{"formula": "AgCu4Pd", "sg": "F-43m, No. 216", "xc": "DFT-r2SCAN", "free-carrier plasma energy without interband screening [eV]": 6.20, "energy of the lowest-lying plasmon [eV]": 7.26, "quasi-static Q_LSPR (−ε_1/ε_2) at 633 nm": 0.32, "fraction of incident sunlight absorbed by an opaque specimen [%]": 32, "fraction of daylight transmitted by a 10-nm-thick film [%]": 21, "average imaginary part of the interband relative permittivity (800–2500 nm)": 26}
{"formula": "Sn2Au3Ge2", "sg": "C2/m, No. 12", "xc": "DFT-r2SCAN", "free-carrier plasma energy without interband screening [eV]": 5.71, "minimum unscreened plasma energy over polarizations [eV]": 5.02, "energy of the lowest-lying plasmon [eV]": 11.98, "quasi-static Q_LSPR (−ε_1/ε_2) at 633 nm": 0.88, "fraction of incident sunlight absorbed by an opaque specimen [%]": 25, "fraction of daylight transmitted by a 10-nm-thick film [%]": 16}
{"formula": "Zr6C2NS3", "sg": "C2/m, No. 12", "xc": "DFT-r2SCAN", "free-carrier plasma energy without interband screening [eV]": 4.04, "minimum unscreened plasma energy over polarizations [eV]": 1.42, "energy of the lowest-lying plasmon [eV]": 20.20, "fraction of incident sunlight absorbed by an opaque specimen [%]": 47, "fraction of daylight transmitted by a 10-nm-thick film [%]": 42, "width of the hyperbolic region [eV]": 0.13}
{"formula": "Sn2Au3", "sg": "Fdd2, No. 43", "xc": "DFT-r2SCAN", "free-carrier plasma energy without interband screening [eV]": 5.33, "minimum unscreened plasma energy over polarizations [eV]": 4.82, "energy of the lowest-lying plasmon [eV]": 11.47, "quasi-static Q_LSPR (−ε_1/ε_2) at 633 nm": 0.88, "fraction of incident sunlight absorbed by an opaque specimen [%]": 22, "fraction of daylight transmitted by a 10-nm-thick film [%]": 17}
{"formula": "IrTi3Zr2", "sg": "R-3m, No. 166", "xc": "DFT-r2SCAN", "free-carrier plasma energy without interband screening [eV]": 3.06, "minimum unscreened plasma energy over polarizations [eV]": 2.93, "energy of the lowest-lying plasmon [eV]": 9.83, "fraction of incident sunlight absorbed by an opaque specimen [%]": 40, "fraction of daylight transmitted by a 10-nm-thick film [%]": 18, "width of the hyperbolic region [eV]": 0.00}
{"formula": "Ga5Zn2Ag5", "sg": "C2/m, No. 12", "xc": "DFT-r2SCAN", "free-carrier plasma energy without interband screening [eV]": 5.96, "minimum unscreened plasma energy over polarizations [eV]": 5.04, "energy of the lowest-lying plasmon [eV]": 11.37, "quasi-static Q_LSPR (−ε_1/ε_2) at 633 nm": 1.1, "fraction of incident sunlight absorbed by an opaque specimen [%]": 21, "fraction of daylight transmitted by a 10-nm-thick film [%]": 17}
{"formula": "Nb2BC", "sg": "Cmcm, No. 63", "xc": "DFT-r2SCAN", "free-carrier plasma energy without interband screening [eV]": 4.80, "minimum unscreened plasma energy over polarizations [eV]": 4.55, "energy of the lowest-lying plasmon [eV]": 22.61, "fraction of incident sunlight absorbed by an opaque specimen [%]": 45, "fraction of daylight transmitted by a 10-nm-thick film [%]": 20, "width of the hyperbolic region [eV]": 0.00}
{"formula": "AgCa2Ge", "sg": "P4/mmm, No. 123", "xc": "DFT-r2SCAN", "free-carrier plasma energy without interband screening [eV]": 3.90, "minimum unscreened plasma energy over polarizations [eV]": 2.78, "energy of the lowest-lying plasmon [eV]": 11.54, "quasi-static Q_LSPR (−ε_1/ε_2) at 633 nm": 0.58, "fraction of incident sunlight absorbed by an opaque specimen [%]": 38, "fraction of daylight transmitted by a 10-nm-thick film [%]": 38}
{"formula": "Al9Ru2Sr", "sg": "P6/mmm, No. 191", "xc": "DFT-r2SCAN", "free-carrier plasma energy without interband screening [eV]": 3.77, "minimum unscreened plasma energy over polarizations [eV]": 3.36, "energy of the lowest-lying plasmon [eV]": 15.43, "fraction of incident sunlight absorbed by an opaque specimen [%]": 48, "fraction of daylight transmitted by a 10-nm-thick film [%]": 19, "width of the hyperbolic region [eV]": 0.00}
{"formula": "Pd5SbSe2", "sg": "I4/mmm, No. 139", "xc": "r²SCAN+rVV10", "free-carrier plasma energy without interband screening [eV]": 4.01, "minimum unscreened plasma energy over polarizations [eV]": 2.40, "energy of the lowest-lying plasmon [eV]": 13.72, "fraction of incident sunlight absorbed by an opaque specimen [%]": 43, "fraction of daylight transmitted by a 10-nm-thick film [%]": 20, "width of the hyperbolic region [eV]": 0.00}
{"formula": "InAuAgHf", "sg": "F-43m, No. 216", "xc": "DFT-r2SCAN", "free-carrier plasma energy without interband screening [eV]": 5.25, "energy of the lowest-lying plasmon [eV]": 12.42, "interband absorption edge [eV]": 0.40, "fraction of incident sunlight absorbed by an opaque specimen [%]": 45, "fraction of daylight transmitted by a 10-nm-thick film [%]": 21, "average imaginary part of the interband relative permittivity (800–2500 nm)": 16}
{"formula": "InAg3", "sg": "C2/m, No. 12", "xc": "DFT-r2SCAN", "free-carrier plasma energy without interband screening [eV]": 8.24, "minimum unscreened plasma energy over polarizations [eV]": 7.94, "energy of the lowest-lying plasmon [eV]": 8.22, "quasi-static Q_LSPR (−ε_1/ε_2) at 633 nm": 1.2, "fraction of incident sunlight absorbed by an opaque specimen [%]": 19, "fraction of daylight transmitted by a 10-nm-thick film [%]": 27}
{"formula": "Zn5TiZr2", "sg": "I4/mmm, No. 139", "xc": "DFT-r2SCAN", "free-carrier plasma energy without interband screening [eV]": 3.21, "minimum unscreened plasma energy over polarizations [eV]": 1.97, "energy of the lowest-lying plasmon [eV]": 15.09, "quasi-static Q_LSPR (−ε_1/ε_2) at 633 nm": 0.06, "fraction of incident sunlight absorbed by an opaque specimen [%]": 44, "fraction of daylight transmitted by a 10-nm-thick film [%]": 23}
{"formula": "RhGa2Al", "sg": "Cmcm", "xc": "DFT-r2SCAN", "free-carrier plasma energy without interband screening [eV]": 4.53, "minimum unscreened plasma energy over polarizations [eV]": 3.75, "energy of the lowest-lying plasmon [eV]": 16.30, "fraction of incident sunlight absorbed by an opaque specimen [%]": 46, "fraction of daylight transmitted by a 10-nm-thick film [%]": 19, "width of the hyperbolic region [eV]": 0.00}
{"formula": "PdLa2Ge3", "sg": "Pmm2, No. 25", "xc": "DFT-r2SCAN", "free-carrier plasma energy without interband screening [eV]": 2.89, "minimum unscreened plasma energy over polarizations [eV]": 2.34, "energy of the lowest-lying plasmon [eV]": 13.27, "fraction of incident sunlight absorbed by an opaque specimen [%]": 48, "fraction of daylight transmitted by a 10-nm-thick film [%]": 25, "width of the hyperbolic region [eV]": 0.00}
{"formula": "Pt4Ir", "sg": "I4/m, No. 87", "xc": "DFT-r2SCAN", "free-carrier plasma energy without interband screening [eV]": 5.77, "quasi-static Q_LSPR (−ε_1/ε_2) at 633 nm": 1.1, "fraction of incident sunlight absorbed by an opaque specimen [%]": 19, "fraction of daylight transmitted by a 10-nm-thick film [%]": 14, "width of the hyperbolic region [eV]": 0.00, "average imaginary part of the interband relative permittivity (800–2500 nm)": 104}